Simulation summary

[HSE06] InAl7N8 [Cm], interstitial Co, an ordered alloy (remark: a lower state may be missing; this method missed its lab check): q_max (stable charge states) = 3 e
[r2SCAN] W-site Mg in amorphous W2N, average over sites (remark: a learned potential made the glass): q_Bader(Mg) = 1.58 e, Bader region volume of the Mg atom = 5.0 Å^3, m_Mg = 0.0 μB, d_min(Mg–X), X = any neighbouring atom = 2.42 Å
[r2SCAN-D4//ωB97X-D3(BJ)] the gas-phase dissociation Rh(acac)(C2H4)2 → Rh(acac)(C2H4) + C2H4, acac: acetylacetonato (remark: not checked against measurements): dissociation energy at 0 K = 1.93 eV
[ωB97M-V//ωB97X-D3(BJ)] gas-phase dissociative electron attachment e⁻ + PMe2Ph → PMePh⁻ + CH3 (remark: not checked against measurements): thermochemical threshold E_th(0 K) = 1.77 eV
[r2SCAN+rVV10] t-phase ZrO2 (space group P42/nmc) with 3.12 cation% Y and 3.12 cation% V, σ = 0, single SQS configuration, Zr30YVO64: mean net Bader charge of Y = 2.26 e, mean net Bader charge of Zr = 2.70 e, mean net Bader charge of V = 2.32 e, mean net Bader charge of O = -1.34 e
[RPBE on rescaled r2SCAN geometries] cubic copper [Fm-3m, #225], substitutional Mg-F pair (both on Cu sites), 108-site supercell, 4.04 Å apart, on lattice sites 3.57 Å apart, sharing no host neighbours (remark: the same calculation in r2SCAN missed its lab check on indium's pairs in Cu and Ag): E_bind (> 0 attractive, < 0 repulsive) = -0.039 eV
[HSE06 on r2SCAN+rVV10 geometries] monoclinic (P21/c) ZrO2 with Gd on 3.12% of cation sites and F on 1.56% of anion sites, σ = 0, single SQS configuration, Zr31GdO63F (remark: not checked against measurements): energy relative to the polar orthorhombic Pca2_1 phase = -57.8 meV per formula unit
[PBEsol ΔSCF on r2SCAN+rVV10 geometries] (101) face of alpha-cristobalite SiO2 carrying 4.9 hydroxyls per square nanometre as single silanols, O atom (in C4H11OSi; bonded to C and Si; accepting 2 H bonds from O) of the adsorbed product of the step O-H* + SiMe3(OEt) → O-SiMe2(OEt)* + CH4, coverage = 0.61/nm2 (remark: not checked against measurements; the product may have lower forms): core-level O 1s binding-energy shift (relative to O bonded to C and Si in gaseous SiMe3(OEt)) = 0.98 eV
[r2SCAN-D4/SMD//B3LYP-D4] the aqueous cleavage of the B-N bond of B(OH)2-NHBH2 (a cluster model of boron nitride) by acid hydrolysis with H3O⁺, 3 further explicit waters, etchant at 1 mol/L, associative path (remark: this method missed its lab check; the change with temperature is unreliable; probably too high, as the hydronium must stay beside the bond): log10(k_Eyring/s⁻¹) per bond at 80 °C with 1 mol/L etchant = -2.7, log10(k_Eyring/s⁻¹) per bond at 160 °C with 1 mol/L etchant = -1.6
[detailed balance with unit sticking on r2SCAN+rVV10//rev-vdW-DF2] cyclo-C(CHCH3)CHCHCHCH adsorption structure on Ir(211) (remark: the same calculation in rev-vdW-DF2 missed its lab check on binding energies): log10 of the desorption rate constant in s⁻¹ at 200 °C = -28.4, log10 of the desorption rate constant in s⁻¹ at 300 °C = -20.1, log10 of the desorption rate constant in s⁻¹ at 400 °C = -14.3
[LAK on r2SCAN geometries] low-density amorphous structure of InGaZnO4 at 4.75 grams per cubic centimetre, O atom (bonded to 1 In, 1 Ga and 1 Zn at 1.82 to 2.15 Å), defect-free, melt-quenched sample 6 (remark: such values missed their lab check; a learned potential made the glass): electric quadrupole coupling constant C_Q of the O-17 nucleus = 3.69 MHz
[B2GP-PLYP-D3(BJ)//ωB97X-D3(BJ)] capture of a free electron by vapor-phase W(CO)2(N2) with dissociation to W(CO)2⁻ + N2 (remark: not checked against measurements): thermochemical threshold E_th(0 K) = -0.03 eV
[r2SCAN] RuAl [Pm-3m], Mo on Al's site at the antiphase boundary on (112), with a shift of 1/2[11-1], after sliding sideways from the ideal structure (remark: not checked against measurements; may be too low, as whole planes slid): segregation energy at the site closest to the fault plane (negative = bound) = 0.089 eV
[HSE06 on r2SCAN geometries] cubic gallium monoarsenide [F-43m, #216], Ga on As's site at the Ga core of the 90° Shockley partial, Burgers vector 1/6⟨112⟩, line along ⟨110⟩, glide plane (111), core structure: glide set, with the double-period reconstruction, one defect per 16.0 Å of line (remark: the same calculation in r2SCAN missed its lab check in Si): binding energy to the dislocation (positive = attractive) at a Fermi level 0.45 eV above the VBM = 1.77 eV, binding energy to the dislocation (positive = attractive) at a Fermi level 1.19 eV above the VBM = 0.40 eV
[rev-vdW-DF2] Mo/Si-terminated tetragonal MoSi2(110) with one Mo atom at 0.1 Å depth replaced by B, boron relaxes away from the ideal site (remark: this method missed its lab check on pure metals; reference state: metastable, as the impurity lies lower away from the site): ΔE_seg (this site minus the equivalent site at 4.6 Å depth) = -2.83 eV
[rev-vdW-DF2] SiH4 on unpassivated, bare Re(0001), intact molecule, surface coverage 0.95 nm^-2 (remark: the same calculation in r2SCAN+rVV10 missed its lab check; partly dissociated, with a bond stretched by over 18%): adsorption energy E_ads (negative = exothermic) = -2.66 eV
[r2SCAN-D4//ωB97X-D3(BJ)] gas-phase dissociative electron attachment e⁻ + SiH2Et2 → SiH2Et⁻ + C2H5 (remark: not checked against measurements): thermochemical threshold E_th(0 K) = 2.22 eV
[HSE06 ΔSCF on r2SCAN geometries] diamond cubic elemental silicon, Y substitutional, charge +1, atom: Y with 8 Si at 2.69 to 3.34 Å, part of the defect (remark: such values missed their lab check, which had only other elements; one k-point can split like atoms by about 0.3 eV): Y 3d core-level shift with respect to Y_Si in the -1 charge state = 0.50 eV
[ωB97M-V//ωB97X-D3(BJ)] anion bond dissociation (SnCl⁻ → Cl + Sn⁻, gas phase) (remark: not checked against measurements): ΔE of dissociation at 0 K = 4.08 eV
[rev-vdW-DF2//r2SCAN+rVV10] fluorine-terminated m-ZrO2(-111) with a F surface density of 18.0 nm⁻², reaction Zr(HCOO)2* + F* + HCOOH(g) → Zr(HCOO)3* + HF(g) at a top Zr atom (originally bonded to already come out onto the surface, 6.4 Å from its site, and has 6 F), reconstructed surface, 1.33 nm² cell (remark: not checked against measurements; includes a rearrangement of the surface; the surface has many rebuilt forms, and lower ones may exist; the surface is metastable, as it has a lower form): reaction energy of the ligand uptake step = 0.11 eV
[collision-limit rate theory on ωB97M-V//ωB97X-D3(BJ)] vapor-phase ligand metathesis of HfCl4 with Al(CH3)3 giving Hf(CH3)Cl3 and Al(CH3)2Cl (remark: not checked against measurements; no saddle was found, and the real rate may be far lower): common logarithm of an upper bound on the high-pressure-limit reaction probability per collision at 100 °C = -0.5, common logarithm of an upper bound on the high-pressure-limit reaction probability per collision at 200 °C = -0.3, common logarithm of an upper bound on the high-pressure-limit reaction probability per collision at 300 °C = -0.2, common logarithm of an upper bound on the high-pressure-limit reaction probability per collision at 400 °C = -0.1
[ωB97M(2)//PBE0-D3(BJ)] gas-phase reaction RuOF4 → RuF4 + O (remark: not checked against measurements): ΔH_298K of reaction = 386.0 kJ mol⁻¹
[r2SCAN+rVV10] Si(001)-(2×1):H at an in-plane strain of +3.0%, neutral As atom on Si's site, 2.51 nm² surface cell: average As–host bond length for As in the sixth atomic layer = 2.45 Å, mean length of the As atom's bonds to the host (in the ninth atomic layer) = 2.45 Å, mean length of the As atom's bonds to the host (in the top atomic layer, without that site's H) = 2.45 Å
[r2SCAN+rVV10] H-passivated Si(111), reaction H* + H* → H2(g) (recombinative desorption) at two neighbouring top atoms (Si-H and Ge-H), 1.15 nm² surface cell (remark: not checked against measurements): E_rxn to fully separated products = 2.04 eV, ΔE(ads. products), pre-desorption reaction energy = 2.01 eV, energy required to desorb the gaseous product = 0.04 eV
[r2SCAN-D4//ωB97X-D3(BJ)] dimer-to-monomer reaction (InCl3)2 → InCl3 + InCl3 in the vapor phase (remark: not checked against measurements): dissociation energy at 0 K = 1.32 eV
[r2SCAN] amorphous ternary oxide containing gallium and zinc in a mole ratio of 2 to 1, O atom (bonded to 1 Ga and 2 Zn at 1.79 to 1.89 Å), defect-free, melt-quenched sample 1 (remark: such values missed their lab check; a learned potential made the glass): electric quadrupole coupling constant C_Q of the O-17 nucleus = 5.00 MHz, EFG asymmetry parameter η = 0.68
[r2SCAN-D4//ωB97X-D3(BJ)] gas-phase dissociative ionization e⁻ + SiF2(NHtBu) → SiF2⁺ + NHtBu + 2 e⁻ (remark: not checked against measurements): thermochemical threshold E_th(0 K) = 12.93 eV
[RPBE//rev-vdW-DF2] reaction Mo(CH2CHCH2)4(g) + 2 chd(g) → Mo(s) + 2 C6H6(g) + 4 CH3CHCH2(g), chd: 1,3-cyclohexadiene (remark: this method missed its lab check, putting depositions too far uphill): ΔE_rxn (electronic) = -3.88 eV, thermodynamic driving force as ΔG of reaction at 200 °C, each gas at 1 bar = -6.82 eV, thermodynamic driving force as ΔG of reaction at 300 °C, each gas at 1 bar = -7.39 eV, thermodynamic driving force as ΔG of reaction at 400 °C, each gas at 1 bar = -7.96 eV
[transition-state theory on optB88-vdW//r2SCAN+rVV10] pristine W(110), MoCl5 adsorbed on a full inhibitor layer of isopropanol (bound by iPrOH → C3H7O* + ½ H2; 4.0 per nm²), 10 Pa gas pressure, 1.48 nm² cell (remark: not checked against measurements; the inhibitors move aside, over an unknown barrier; with estimated vibrations): log10 of the equilibrium fractional coverage of the molecular (non-dissociated) precursor state at 400 °C, ignoring its reactions = 0.0
[r2SCAN] tetragonal titanium trialuminide [I4/mmm, #139], unsupported Ø 0.46 nm nanowire with [100] axial orientation, made, D022 structure, 4 atoms per repeat, as Al3Ti (remark: not checked against measurements; magnetic here, unlike the bulk, perhaps spuriously): energy ΔE above the bulk crystalline phase (T = 0 K) = 1.785 eV atom⁻¹, excess energy per unit nominal surface area at 0 K = 2.09 J m-2
[RPBE + dilute-defect thermodynamics] orthorhombic NiAl3 [Pnma, #62], Al self-interstitial, interstitial void site, not a split interstitial, lowest-energy configuration found (remark: not checked against measurements): Arrhenius formation energy at 300 °C at exact stoichiometry = 2.22 eV, effective formation energy at 300 °C with 0.2 at.% excess Al = 1.89 eV, effective formation energy at 300 °C with 0.2 at.% excess Ni = 2.46 eV
[RPBE//rev-vdW-DF2] atomic N on the mixed Si/Ti-terminated Ti5Si3(0001) surface (remark: the same calculation in rev-vdW-DF2 missed its lab check; the program warned about an electronic state): formation energy relative to NH3(g) and H2(g) = -1.33 eV